DFT results

rev-vdW-DF2//r²SCAN+rVV10 gives the reaction O-H* + HfCl4 → O-HfCl3* + HCl (first ligand exchange) on hydroxylated rutile-SnO2(110) carrying 4.7 terminal OH nm⁻² and 4.7 bridging OH nm⁻² (in-plane supercell area 1.29 nm²) (remark: r2SCAN+rVV10 missed its lab check on barriers; a higher saddle may lie on the way; a more strongly bound state lies off this path; sensitive to the slab's thickness) an activation energy from the adsorbed state of 0.61 eV and an overall energy barrier including desorption (largest rise from any state to a later one) of 0.80 eV.